Calculated properties

gaseous Al(OMe)2, name: dimethoxoaluminium
functional: ωB97M-V//ωB97X-D3(BJ)
Al 3s character of the orbital vacated on vertical ionization: 49 %
Al 3p character of the orbital vacated on vertical ionization: 24 %
O 2p character of the orbital vacated on vertical ionization: 14 %
residual weight of the vertically ionized orbital after projecting out the occupied free-atom shells: 6 %
root-mean-square (RMS) radius of the orbital from which the electron is removed in vertical ionization: 1.7 Å

gaseous AlMe(NMe3), name: methyl(trimethylamine)aluminium
functional: ωB97M-V//ωB97X-D3(BJ)
Al 3s character of the orbital vacated on vertical ionization: 42 %
Al 3p character of the orbital vacated on vertical ionization: 29 %
C 2p character of the orbital vacated on vertical ionization: 15 %
residual weight of the vertically ionized orbital after projecting out the occupied free-atom shells: 4 %
root-mean-square (RMS) radius of the orbital from which the electron is removed in vertical ionization: 1.9 Å

gaseous AlMe, name: methylaluminium
functional: ωB97M-V//ωB97X-D3(BJ)
Al 3s character of the orbital vacated on vertical ionization: 41 %
C 2p character of the orbital vacated on vertical ionization: 24 %
Al 3p character of the orbital vacated on vertical ionization: 23 %
C 2s character of the orbital vacated on vertical ionization: 4 %
residual weight of the vertically ionized orbital after projecting out the occupied free-atom shells: 5 %
root-mean-square (RMS) radius of the orbital from which the electron is removed in vertical ionization: 1.8 Å

gaseous AlCl(OtBu), name: (tert-butoxo)chloroaluminium
functional: ωB97M-V//ωB97X-D3(BJ)
Al 3s character of the orbital vacated on vertical ionization: 48 %
Al 3p character of the orbital vacated on vertical ionization: 25 %
Cl 3p character of the orbital vacated on vertical ionization: 14 %
residual weight of the vertically ionized orbital after projecting out the occupied free-atom shells: 6 %
root-mean-square (RMS) radius of the orbital from which the electron is removed in vertical ionization: 1.8 Å

gaseous Al(MeCp)Me, name: methyl(methylcyclopentadienyl)aluminium
functional: ωB97M-V//ωB97X-D3(BJ)
Al 3s character of the orbital vacated on vertical ionization: 40 %
Al 3p character of the orbital vacated on vertical ionization: 27 %
C 2p character of the orbital vacated on vertical ionization: 22 %
C 2s character of the orbital vacated on vertical ionization: 4 %
residual weight of the vertically ionized orbital after projecting out the occupied free-atom shells: 5 %
root-mean-square (RMS) radius of the orbital from which the electron is removed in vertical ionization: 2.0 Å

gaseous AlI, name: aluminium monoiodide
functional: ωB97M-V//ωB97X-D3(BJ)
Al 3s character of the orbital vacated on vertical ionization: 43 %
I 5p character of the orbital vacated on vertical ionization: 39 %
Al 3p character of the orbital vacated on vertical ionization: 15 %
root-mean-square (RMS) radius of the orbital from which the electron is removed in vertical ionization: 2.1 Å

gaseous Al(NEt2), name: (diethylamido)aluminium
functional: ωB97M-V//ωB97X-D3(BJ)
Al 3s character of the orbital vacated on vertical ionization: 55 %
Al 3p character of the orbital vacated on vertical ionization: 22 %
N 2p character of the orbital vacated on vertical ionization: 11 %
C 2p character of the orbital vacated on vertical ionization: 5 %
root-mean-square (RMS) radius of the orbital from which the electron is removed in vertical ionization: 1.8 Å